Calculated properties

Q: What does r²SCAN with HSE06's shift give for amorphous Hf76Ge24 oxide (remark: a learned potential made the glass)?
A: The calculated E<sub>g</sub> (Tauc) is 5.198 eV and the refractive index at 633 nm is 1.998.

Q: What does r²SCAN with HSE06's shift give for a-ZrO<sub>2</sub>-HfO<sub>2</sub>-MgO (18 mol% HfO<sub>2</sub> and 16 mol% MgO, balance ZrO<sub>2</sub>) (remark: a learned potential made the glass)?
A: The calculated E<sub>g</sub> (Tauc) is 5.245 eV and the refractive index at 633 nm is 2.101.